{"compound": "In2O3 in the amorphous state", "system": "O atom (bonded to 3 In; 2.46 Å from the defect) at an O vacancy holding two H (charge +2; as one H on metal and a hydroxyl; the missing O was bonded to 4 In; nearest metals In at 2.1 Å, In at 2.5 Å, In at 2.8 Å, In at 2.9 Å and In at 3.5 Å)", "method": "r2SCAN meta-GGA", "remark": "not checked against measurements; a learned potential made the glass; without the cell's charged background, about 0.2 eV higher per unit of positive charge; with the core hole its sign may differ", "O 1s binding energy shift in the initial-state approximation, relative to the O mean in the pristine film [eV]": 0.43, "initial-state O 1s core-level binding energy shift relative to the same atom in the defect-free structure [eV]": 0.43}
{"compound": "amorphous 2:1:1 indium-gallium-zinc oxide", "system": "O atom (bonded to 2 In and 1 Ga; 3.96 Å from the defect) at interstitial H (charge -1; as H on metal; nearest metals In at 1.9 Å, In at 1.9 Å, In at 2.9 Å, Zn at 3.3 Å and Ga at 3.4 Å)", "method": "r2SCAN meta-GGA", "remark": "not checked against measurements; a learned potential made the glass; usually not the lowest form at this charge; without the cell's charged background, about 0.2 eV higher per unit of positive charge; with the core hole its sign may differ", "O 1s binding energy shift in the initial-state approximation, relative to the O mean in the pristine film [eV]": 0.00, "initial-state O 1s core-level binding energy shift relative to the same atom in the defect-free structure [eV]": 0.22}
{"compound": "amorphous Ga-Zn oxide (Ga:Zn = 1:1)", "system": "O atom (bonded to 1 Ga and 2 Zn; 3.05 Å from the defect) at an O vacancy holding one H (charge -1; as H on metal; the missing O was bonded to 2 Ga and 2 Zn; nearest metals Ga at 1.3 Å, Zn at 1.8 Å, Zn at 2.1 Å, Zn at 3.2 Å and Zn at 3.4 Å)", "method": "r2SCAN meta-GGA", "remark": "not checked against measurements; a learned potential made the glass; metals trap two of the electrons, and in HSE06 such forms are almost never as stable as charge +1; without the cell's charged background, about 0.2 eV higher per unit of positive charge; with the core hole its sign may differ", "O 1s binding energy shift in the initial-state approximation, relative to the O mean in the pristine film [eV]": -0.49, "initial-state O 1s core-level binding energy shift relative to the same atom in the defect-free structure [eV]": -0.01}
{"compound": "amorphous InGaZnO4 generated with a cooling rate of 3 K/ps", "system": "O atom (bonded to 2 In and 1 Zn; 2.39 Å from the defect) at interstitial H (charge -1; as H on metal; nearest metals Zn at 1.5 Å, Ga at 2.5 Å, Ga at 2.7 Å, In at 2.9 Å and Ga at 3.0 Å)", "method": "r2SCAN meta-GGA", "remark": "not checked against measurements; a learned potential made the glass; usually not the lowest form at this charge; includes a lasting rearrangement of the glass; without the cell's charged background, about 0.2 eV higher per unit of positive charge; with the core hole its sign may differ", "O 1s binding energy shift in the initial-state approximation, relative to the O mean in the pristine film [eV]": -0.48, "initial-state O 1s core-level binding energy shift relative to the same atom in the defect-free structure [eV]": -0.36}
{"compound": "amorphous 2:2:1 indium-gallium-zinc oxide", "system": "O atom (bonded to 1 In and 2 Ga; 3.38 Å from the defect) at interstitial H (charge -1; as H on metal; nearest metals In at 1.8 Å, Ga at 2.7 Å, In at 2.9 Å, Ga at 3.3 Å and Ga at 3.7 Å)", "method": "r2SCAN meta-GGA", "remark": "not checked against measurements; a learned potential made the glass; usually not the lowest form at this charge; includes a lasting rearrangement of the glass; without the cell's charged background, about 0.2 eV higher per unit of positive charge; with the core hole its sign may differ", "O 1s binding energy shift in the initial-state approximation, relative to the O mean in the pristine film [eV]": -0.21, "initial-state O 1s core-level binding energy shift relative to the same atom in the defect-free structure [eV]": -0.03}
{"compound": "amorphous In-Zn oxide (In:Zn = 1:3)", "system": "O atom (bonded to 1 In and 3 Zn; 2.57 Å from the defect) at interstitial H (charge +1; as a hydroxyl; nearest metals Zn at 2.5 Å, Zn at 2.5 Å, Zn at 2.6 Å, Zn at 2.6 Å and Zn at 2.6 Å)", "method": "r2SCAN meta-GGA", "remark": "not checked against measurements; a learned potential made the glass; includes a lasting rearrangement of the glass; without the cell's charged background, about 0.2 eV higher per unit of positive charge; with the core hole its sign may differ", "O 1s binding energy shift in the initial-state approximation, relative to the O mean in the pristine film [eV]": 0.05, "initial-state O 1s core-level binding energy shift relative to the same atom in the defect-free structure [eV]": 0.25}
{"compound": "amorphous 10:1:1 indium-gallium-zinc oxide", "system": "interstitial H (charge -1; with two electrons trapped on metals)", "method": "r2SCAN meta-GGA", "remark": "not checked against measurements; a learned potential made the glass; without the cell's charged background, about 0.2 eV higher per unit of positive charge; with the core hole its sign may differ; most sites may ionize in a larger cell; some sites aren't minima in HSE06; most sites include a lasting rearrangement of the glass; most sites are probably less stable than at charge +1", "initial-state O 1s binding energy shift (averaged over non-hydroxyl O within 4 Å of the defect, relative to the same atoms in the defect-free structure, mean of 17 sites) [eV]": -0.02, "O 1s core-level shift ΔE_B in the initial-state approximation, averaged over O within 4 Å of the defect excluding hydroxyl groups and referenced to those atoms without the defect (lowest value among 17 sites) [eV]": -0.18, "initial-state O 1s ⟨E_B(with defect) − E_B(without defect)⟩ over the same non-OH O atoms within 4 Å of the defect (maximum of 17 sites) [eV]": 0.19}
{"compound": "amorphous In-Ga-Zn oxide (In:Ga:Zn = 1:3:6)", "system": "O atom (bonded to 2 Ga and 1 Zn; 3.81 Å from the defect) at an O vacancy holding one H (charge -1; as H on metal; the missing O was bonded to 2 Ga and 2 Zn; nearest metals Ga at 1.3 Å, Zn at 1.8 Å, Zn at 2.0 Å, Zn at 3.1 Å and Ga at 3.6 Å)", "method": "r2SCAN meta-GGA", "remark": "not checked against measurements; a learned potential made the glass; metals trap two of the electrons, and in HSE06 such forms are almost never as stable as charge +1; includes a lasting rearrangement of the glass; without the cell's charged background, about 0.2 eV higher per unit of positive charge; with the core hole its sign may differ", "O 1s binding energy shift in the initial-state approximation, relative to the O mean in the pristine film [eV]": -0.04, "initial-state O 1s core-level binding energy shift relative to the same atom in the defect-free structure [eV]": -0.09}